Simulation summary

[r2SCAN+rVV10] α-cristobalite SiO2(101) with single silanols (one OH per surface Si) at 4.9 per nm², reaction O-WF5* + H2O2 → O-WF4(OOH)* + HF (co-reactant's ligand exchange; following O-H* + WF6 → O-WF5* + HF; the grafted W is bonded to one O of the surface), periodic surface cell, 1.63 nm² (remark: this method missed its lab check on barriers; a lower path may exist): activation barrier (from the adsorbed state) = 0.80 eV, transition-state energy (relative to the separated reactants) = 0.05 eV, reverse barrier (from the adsorbed products) = 0.01 eV, overall barrier (largest rise from any state to a later one, desorption included) = 1.06 eV